DFT results

cubic Na6MgF8 (space group Fm-3m)
functional: r2SCAN
ΔHf: -3.13 eV per atom

La2CuAu2 (space group P4/mbm)
functional: PBE
density: 9.51 g/cm^3
E_compound − E_competing phases: 124 meV per atom
cohesive energy: 4.16 eV per atom
density of states at the Fermi energy: 0.94 per eV per atom

rhombohedral GdGaF6 (space group R-3)
functional: r2SCAN+rVV10
max. atomic moment: 6.85 Bohr magnetons
magnetisation μ0M: 0.74 T
FM stabilisation energy against the most favourable competing order: 0.0 meV per magnetic atom

hexagonal ordered W0.5Mo0.5Te2 (space group P-6m2)
functional: r2SCAN
volume per atom: 27.0 Å^3/atom

tetragonal CuBeP (space group P4/nmm)
functional: r2SCAN
volume per atom: 12.3 Å^3/atom

orthorhombic HfOsB (space group Pnma)
functional: r2SCAN
magnetic moment: 0.00 μB/atom

AsTeO4F (space group P4/n)
functional: r2SCAN+rVV10
ΔHf: -1.43 eV per atom

orthorhombic Sr2PtZnAs2 (space group Pmmn)
functional: PBE
ΔHf: -0.92 eV per atom

tetragonal CuMg2GaS4 (space group I-4)
functional: r2SCAN+rVV10
magnetic moment: 0.00 μB/atom

orthorhombic PbHgIn2Se4 (space group I222)
functional: HSEsol
volume per atom: 25.2 Å^3/atom

PrBeSi (space group P63/mmc)
functional: PBE
modulus of rigidity: 73 GPa
tensile modulus: 171 GPa

rhombohedral Sc2Fe3Rh (space group R-3m)
functional: r2SCAN
max. atomic moment: 2.77 Bohr magnetons
magnetisation μ0M: 0.84 T
spin polarization ratio at the Fermi energy (absolute value): 33 %
FM stabilisation energy against the most favourable competing order: 91.4 meV per magnetic atom